Calculated properties

| compound | system | theory | remark | ¹⁷O NMR quadrupolar coupling parameter C_Q [MHz] |
|---|---|---|---|---|
| InGaZnO4 in the amorphous state | O atom (bonded to 1 Ga and 2 Zn; to 1 In, 1 Ga and 1 Zn without the defect; 1.90 Å from the defect) at interstitial H (charge -1; as a hydroxyl; nearest metals Ga at 2.4 Å, Zn at 2.6 Å, In at 2.8 Å, Ga at 3.1 Å and Zn at 3.3 Å) | HSE06 on r²SCAN geometries | such values missed their lab check; a learned potential made the glass; metals trap two of the electrons, and in HSE06 such forms are almost never as stable as charge +1; includes a lasting rearrangement of the glass | 4.03 |